| crystal | system | method | remark | result |
|---|---|---|---|---|
| amorphous Ga-Zn-O with Ga:Zn = 5:1 | O atom (bonded to 2 Ga and 1 Zn; 3.02 Å from the defect) at an O vacancy (charge 0; the missing O was bonded to 2 Ga and 2 Zn; nearest metals Ga at 1.5 Å, Ga at 1.7 Å, Zn at 2.5 Å, Zn at 2.6 Å and Ga at 3.3 Å) | LAK on r²SCAN geometries | such values missed their lab check; a learned potential made the glass | NQCC C_Q for ¹⁷O 5.69 MHz |
| amorphous In-Ga-Zn oxide (In:Ga:Zn = 5:1:3) | O atom (bonded to 3 In; 3.86 Å from the defect) at an O vacancy holding one H (charge +1; as H on metal; the missing O was bonded to 3 In and 1 Zn; nearest metals In at 2.0 Å, In at 2.4 Å, In at 2.5 Å, Zn at 2.9 Å and In at 3.4 Å) | LAK on r²SCAN geometries | such values missed their lab check; a learned potential made the glass; the structure isn't a minimum in HSE06 | NQCC C_Q for ¹⁷O 5.85 MHz |
| amorphous InGaZnO₄ with a low mass density of 5.24 g cm⁻³ | O atom (bonded to 2 Ga and 1 Zn; 2.96 Å from the defect) at an O vacancy holding two H (charge +2; as one H on metal and a hydroxyl; the missing O was bonded to 2 Ga and 2 Zn; nearest metals Ga at 1.8 Å, Ga at 1.9 Å, Zn at 2.6 Å, Zn at 3.4 Å and Zn at 3.6 Å) | r²SCAN | such values missed their lab check; a learned potential made the glass; includes a lasting rearrangement of the glass | NQCC C_Q for ¹⁷O 5.21 MHz; EFG asymmetry parameter η 0.70 |
| a-In–Ga–Zn–O with cation ratio In:Ga:Zn = 1:1:2 | O atom (neighbours Ga at 1.85 Å (which has 4 O), Zn at 1.96 Å (4 O), Zn at 2.06 Å (4 O), In at 2.27 Å (6 O); 2.86 Å from the defect) at an O vacancy (charge +2; the missing O was bonded to 1 In, 1 Ga and 2 Zn; nearest metals Zn at 2.4 Å, In at 2.4 Å, Zn at 2.6 Å, Ga at 2.8 Å and Ga at 3.6 Å) | LAK on r²SCAN geometries | such values missed their lab check; a learned potential made the glass; includes a lasting rearrangement of the glass | NQCC C_Q for ¹⁷O -2.15 MHz; EFG asymmetry parameter η 0.68 |
| amorphous In-Ga-Zn oxide (In:Ga:Zn = 2:1:1) | O atom (bonded to 1 In and 2 Ga; 3.37 Å from the defect) at an O vacancy (charge 0; the missing O was bonded to 1 In and 2 Ga; nearest metals Ga at 1.6 Å, Ga at 1.6 Å, In at 2.1 Å, Zn at 3.2 Å and In at 3.2 Å) | HSE06 on r²SCAN geometries | such values missed their lab check; a learned potential made the glass; the sign means little, as η is near 1 | NQCC C_Q for ¹⁷O 5.25 MHz |
| a-In–Ga–Zn–O with cation ratio In:Ga:Zn = 1:2:1 | O atom (bonded to 2 Ga and 1 Zn; 3.11 Å from the defect) at an O vacancy holding two H (charge +2; as one H on metal and a hydroxyl; the missing O was bonded to 1 Ga and 3 Zn; nearest metals Zn at 1.8 Å, Zn at 1.9 Å, Zn at 2.1 Å, Ga at 2.4 Å and In at 3.4 Å) | r²SCAN | such values missed their lab check; a learned potential made the glass | NQCC C_Q for ¹⁷O -5.31 MHz; EFG asymmetry parameter η 0.78 |
| a-In–Ga–Zn–O with cation ratio In:Ga:Zn = 4:2:3 | O atom (bonded to 2 In and 1 Zn; 2.64 Å from the defect) at interstitial H (charge -1; as H on metal; nearest metals Zn at 1.8 Å, In at 1.9 Å, Zn at 3.0 Å, Zn at 3.1 Å and In at 3.2 Å) | r²SCAN | such values missed their lab check; a learned potential made the glass; usually not the lowest form at this charge | NQCC C_Q for ¹⁷O 4.88 MHz; EFG asymmetry parameter η 0.44 |
| a-In–Ga–Zn–O with cation ratio In:Ga:Zn = 2:1:3 | O atom (bonded to 1 In and 3 Zn; 2.74 Å from the defect) at an O vacancy (charge +2; the missing O was bonded to 2 In and 2 Zn; nearest metals Zn at 2.5 Å, Zn at 2.5 Å, In at 2.5 Å, In at 3.0 Å and Zn at 3.1 Å) | HSE06 on r²SCAN geometries | such values missed their lab check; a learned potential made the glass | NQCC C_Q for ¹⁷O -2.94 MHz |
| a-In–Ga–Zn–O with cation ratio In:Ga:Zn = 1:4:1 | O atom (bonded to 2 Ga and 1 Zn at 1.84 to 2.01 Å), defect-free, quenched sample 2 | r²SCAN | such values missed their lab check; a learned potential made the glass | NQCC C_Q for ¹⁷O 5.34 MHz; EFG asymmetry parameter η 0.63 |
| amorphous Ga2O3 | O atom (bonded to 4 Ga; to 3 Ga without the defect; 2.70 Å from the defect) at an O vacancy (charge 0; the missing O was bonded to 3 Ga; nearest metals Ga at 1.2 Å, Ga at 1.9 Å, Ga at 2.5 Å, Ga at 3.3 Å and Ga at 3.4 Å) | HSE06 on r²SCAN geometries | such values missed their lab check; a learned potential made the glass; includes a lasting rearrangement of the glass | NQCC C_Q for ¹⁷O -3.07 MHz |
| amorphous In-Zn oxide (In:Zn = 1:1) | O atom (bonded to 3 In; to 3 In and 1 Zn without the defect; 2.12 Å from the defect) at an O vacancy (charge +2; the missing O was bonded to 4 In; nearest metals In at 1.8 Å, In at 2.3 Å, In at 2.7 Å, In at 2.7 Å and In at 3.4 Å) | r²SCAN | such values missed their lab check; a learned potential made the glass; the structure isn't a minimum in HSE06; includes a lasting rearrangement of the glass | NQCC C_Q for ¹⁷O -1.88 MHz; EFG asymmetry parameter η 0.84 |
| amorphous In-Ga-O with In:Ga = 3:1 | O atom (bonded to 2 In and 1 Ga; 2.78 Å from the defect) at interstitial H (charge -1; as a hydroxyl; nearest metals In at 2.6 Å, In at 2.6 Å, In at 3.2 Å, Ga at 3.2 Å and In at 3.3 Å) | r²SCAN | such values missed their lab check; a learned potential made the glass; it may ionize in a larger cell; metals trap two of the electrons, and in HSE06 such forms are almost never as stable as charge +1 | NQCC C_Q for ¹⁷O 5.80 MHz; EFG asymmetry parameter η 0.40 |
| amorphous In-Ga-O with In:Ga = 1:1 | O atom (bonded to 2 In and 2 Ga at 1.95 to 2.65 Å), defect-free, quenched sample 1 | r²SCAN | such values missed their lab check; a learned potential made the glass | NQCC C_Q for ¹⁷O 3.36 MHz; EFG asymmetry parameter η 0.88 |
| amorphous In-Ga-O with In:Ga = 2:1 | O atom (bonded to 3 In and 1 Ga; 3.51 Å from the defect) at interstitial H (charge +1; as a hydroxyl; nearest metals Ga at 2.5 Å, Ga at 2.6 Å, In at 2.7 Å, In at 2.8 Å and In at 2.9 Å) | HSE06 on r²SCAN geometries | such values missed their lab check; a learned potential made the glass | NQCC C_Q for ¹⁷O -3.37 MHz |
| amorphous In-Ga-O with In:Ga = 1:2 | O atom (bonded to 1 In and 3 Ga; 2.43 Å from the defect) at an O vacancy holding one H (charge -1; as H on metal; the missing O was bonded to 2 In and 2 Ga; nearest metals Ga at 1.9 Å, Ga at 2.4 Å, In at 2.5 Å, In at 2.6 Å and In at 2.7 Å) | HSE06 on r²SCAN geometries | such values missed their lab check; a learned potential made the glass; metals trap two of the electrons, and in HSE06 such forms are almost never as stable as charge +1 | NQCC C_Q for ¹⁷O 2.89 MHz |
| amorphous In-Ga-Zn oxide (In:Ga:Zn = 10:1:1) | O atom (bonded to 4 In at 2.11 to 2.26 Å), defect-free, quenched sample 4 | HSE06 on r²SCAN geometries | such values missed their lab check; a learned potential made the glass | NQCC C_Q for ¹⁷O 1.08 MHz |
| a-In–Ga–Zn–O with cation ratio In:Ga:Zn = 2:3:1 | O atom (neighbours Ga at 1.89 Å (which has 5 O), Ga at 1.89 Å (5 O), In at 2.21 Å (6 O); 2.42 Å from the defect) at interstitial H (charge -1; as H on metal; nearest metals Zn at 1.6 Å, Ga at 1.9 Å, Zn at 2.3 Å, Ga at 2.8 Å and Ga at 3.0 Å) | r²SCAN | such values missed their lab check; a learned potential made the glass; usually not the lowest form at this charge | NQCC C_Q for ¹⁷O -3.89 MHz; EFG asymmetry parameter η 0.58 |
| amorphous Ga-Zn-O with Ga:Zn = 1:2 | O atom (neighbours Ga at 1.81 Å (which has 4 O), Zn at 1.97 Å (4 O), Zn at 2.00 Å (4 O); 2.54 Å from the defect) at interstitial H (charge -1; as H on metal; nearest metals Ga at 1.5 Å, Zn at 2.2 Å, Zn at 2.3 Å, Zn at 2.9 Å and Zn at 3.4 Å) | HSE06 on r²SCAN geometries | such values missed their lab check; a learned potential made the glass; usually not the lowest form at this charge | NQCC C_Q for ¹⁷O -4.24 MHz; EFG asymmetry parameter η 0.75 |
| amorphous Ga-Zn oxide (Ga:Zn = 1:1) | O atom (bonded to 2 Ga and 2 Zn; 2.75 Å from the defect) at interstitial H (charge -1; as H on metal; nearest metals Zn at 1.6 Å, Ga at 2.6 Å, Zn at 2.6 Å, Zn at 3.0 Å and Ga at 3.1 Å) | HSE06 on r²SCAN geometries | such values missed their lab check; a learned potential made the glass; usually not the lowest form at this charge | NQCC C_Q for ¹⁷O -3.73 MHz |
| amorphous In-Zn-O with In:Zn = 1:2 | O atom (of a hydroxyl; neighbours Zn at 1.99 Å (which has 4 O), Zn at 2.04 Å (4 O), Zn at 2.06 Å (4 O); H at 0.969 Å; 0.97 Å from the defect) at interstitial H (charge -1; as a hydroxyl; nearest metals Zn at 2.5 Å, Zn at 2.5 Å, In at 2.5 Å, Zn at 2.6 Å and Zn at 2.8 Å) | r²SCAN | such values missed their lab check; a learned potential made the glass; metals trap two of the electrons, and in HSE06 such forms are almost never as stable as charge +1 | NQCC C_Q for ¹⁷O -6.55 MHz; EFG asymmetry parameter η 0.61 |
| a-In–Ga–Zn–O with cation ratio In:Ga:Zn = 2:2:1 | O atom (bonded to 1 In, 2 Ga and 1 Zn; 2.40 Å from the defect) at interstitial H (charge -1; as H on metal; nearest metals Ga at 1.8 Å, Zn at 1.9 Å, In at 2.0 Å, Ga at 3.3 Å and Zn at 3.7 Å) | LAK on r²SCAN geometries | such values missed their lab check; a learned potential made the glass; usually not the lowest form at this charge | NQCC C_Q for ¹⁷O -4.10 MHz |
| a-In–Ga–Zn–O with cation ratio In:Ga:Zn = 4:1:1 | O atom (of a hydroxyl; neighbours Ga at 1.91 Å (which has 4 O), In at 2.24 Å (6 O); H at 0.969 Å; 0.97 Å from the defect) at interstitial H (charge -1; as a hydroxyl; nearest metals Ga at 2.4 Å, In at 2.6 Å, In at 2.7 Å, In at 2.8 Å and In at 3.2 Å) | r²SCAN | such values missed their lab check; a learned potential made the glass; metals trap two of the electrons, and in HSE06 such forms are almost never as stable as charge +1; includes a lasting rearrangement of the glass; the sign means little, as η is near 1 | NQCC C_Q for ¹⁷O -6.85 MHz; EFG asymmetry parameter η 0.92 |
| amorphous In-Ga-Zn oxide (In:Ga:Zn = 1:3:2) | O atom (bonded to 1 In and 2 Ga at 1.84 to 2.14 Å) (the higher in coupling of 2 such), defect-free, quenched sample 5 | r²SCAN with semicore states | such values missed their lab check; a learned potential made the glass | NQCC C_Q for ¹⁷O 6.26 MHz |
| a-In–Ga–Zn–O with cation ratio In:Ga:Zn = 3:1:2 | O atom (bonded to 2 In and 2 Zn at 1.92 to 2.19 Å), defect-free, quenched sample 5 | r²SCAN | such values missed their lab check; a learned potential made the glass | NQCC C_Q for ¹⁷O -2.74 MHz; EFG asymmetry parameter η 0.15 |